Within GGA-PBEsol, polar orthorhombic (Pca21) HfO2 with N on 6.25% of the anion sites and compensating vacancies on 3.12% of the O sites (stress-free, Hf32O58N4 cell, uniform polarization reversal with the polar and spacer layers swapping roles) (remark: the same calculation in r2SCAN+rVV10 missed its lab check; real films switch at far lower fields) is found to have an intrinsic switching field from the maximum slope of the energy path, forward of 8.9 MV/cm and an intrinsic switching field from the maximum slope of the energy path, backward of 7.1 MV/cm. Within PBEsol + defect scattering theory, an aluminum interstitial (Al_i) in cubic Mo3Al (No. 223) (remark: not checked against measurements; a host atom left its site as it relaxed; another form may be the real one) is found to have a residual resistivity increase per at.% of defects, dilute limit of 52.3 μΩ cm per at.%. An O atom (bonded to 3 In and 1 Ga; 2.54 Å from the defect) at an O vacancy holding two H (charge 0; as two H on metals; the missing O was bonded to 4 In; nearest metals In at 1.9 Å, In at 2.2 Å, In at 2.4 Å, In at 2.4 Å and Ga at 3.4 Å) in amorphous In-Ga-Zn oxide (In:Ga:Zn = 3:1:2) was studied in r²SCAN (remark: such values missed their lab check; a learned potential made the glass), where its C_Q(¹⁷O) equals -2.57 MHz and its η (EFG) equals 0.82. Within r2SCAN+rVV10, La,Y-codoped polar orthorhombic (Pca2_1) ZrO2 with La on 6.25% and Y on 6.25% of the cation sites and compensating vacancies on 3.12% of the O sites (stress-free, one quasi-random Zr28La2Y2O62 cell, single domain, axis 1 the long one and 3 along the polarization as counted from fluorite) (remark: not checked against measurements; the polar phase is strongly distorted) is found to have an elastic constant C44 of 53 GPa, an elastic constant C55 of 53 GPa and an elastic constant C66 of 73 GPa. Cl at the Cu/TaN coincidence phase boundary, (111) plane of Cu against the N-terminated (0001) plane of WC-type TaN (substituting on the most open Cu site, one solute atom per 0.66 nm², matched at 4:3 surface cells, rotated by 30°, TaN strained by -0.6% and -0.6%) was studied in r²SCAN (remark: not checked against measurements; an idealized interface, with no sites tried inside the TaN), where its solute binding energy relative to a substitutional site in bulk Cu, negative if bound equals 0.25 eV. Within r2SCAN+rVV10, Si2H6 adsorbed on fluorinated monoclinic ZrO2(-111), with 18.0 F per nm² (coverage 0.75 per nm², intact) (remark: the surface is metastable, as it has a lower form; some Bader basins are ill defined) is found to have a q_ads (Bader, net) of 0.09 e. H2O adsorbed on a full inhibitor layer of (dimethylamino)trimethylsilane (bound by SiMe3(NMe2) + H* → SiC3H9* + C2H7N; 2.8 per nm²) on OH-terminated amorphous SiO2 (4.1 OH nm⁻²) (1.45 nm² cell) was studied in transition-state theory on r2SCAN+rVV10 (remark: this method missed its lab check on layers' densities and losses; one patch of a glass that a learned potential made; the slab has a lower form), where its molecular desorption activation energy from the local Arrhenius slope at 250 °C equals 0.47 eV, its lg(A/s⁻¹) for desorption of the undissociated molecule, T = 250 °C equals 15.3, its log10 of the rate coefficient for molecular desorption in s⁻¹ at 150 °C equals 9.7, its log10 of the rate coefficient for molecular desorption in s⁻¹ at 250 °C equals 10.8, its log10 of the rate coefficient for molecular desorption in s⁻¹ at 350 °C equals 11.5 and its log10 of the rate coefficient for molecular desorption in s⁻¹ at 450 °C equals 12.0. the gas-phase reaction Hf(OtBu)4 + H2O → Hf(OH)(OtBu)3 + tBuOH was studied in r2SCAN-D4//PBE0-D3(BJ) (remark: not checked against measurements), where its reaction enthalpy ΔHr at T = 298 K equals 13.3 kJ mol⁻¹. Within r2SCAN+rVV10, Hf0.5Zr0.5O2 with the monoclinic P21/c structure, La acceptors on 6.25% of the cation sublattice, O-site vacancies (1.56%) providing charge compensation (clamped to the polar phase's (001) plane at -1% biaxial strain, in its own lowest orientation, one quasi-random Hf15Zr15La2O63 cell) (remark: not checked against measurements) is found to have a mean static relative permittivity at constant strain of 18.7, an out-of-plane static dielectric constant (constant strain, long axis parallel to the film normal, twofold axis perpendicular to it) of 16.3, a mean optical dielectric constant of 4.76, a smallest principal component of the clamped static dielectric tensor of 15.9, a middle principal static relative permittivity at fixed strain of 19.8 and a highest principal static relative permittivity at constant strain of 20.5. CH3CH(CH3)NCCHNC(CH)CH3* → CH3CH(CH3)NCCHNC(C)CH3* + H* on Al/Co-terminated CoAl(110) was studied in r2SCAN+rVV10//rev-vdW-DF2 (remark: not checked against measurements; the program warned about an electronic state; the slab's lower magnetic state isn't used), where its ΔrE for separately adsorbed species equals -0.08 eV. An In atom (bonded to 6 O; 3.17 Å from the defect) at an O vacancy (charge +2; the missing O was bonded to 1 In and 3 Zn; nearest metals Zn at 2.0 Å, Zn at 2.1 Å, In at 2.3 Å, Zn at 2.6 Å and In at 3.2 Å) in a-InGaZnO4 was studied in HSE06 on r2SCAN geometries (remark: such values missed their lab check, which had only other elements; a learned potential made the glass), where its ¹¹⁵In nuclear quadrupole coupling constant (C_Q) equals -140 MHz. Within r²SCAN, cubic Mo (No. 229) (in tension along [100], other stresses relaxed) is found to have a deformation energy ΔE at 15% strain in tension of 300.9 meV per atom.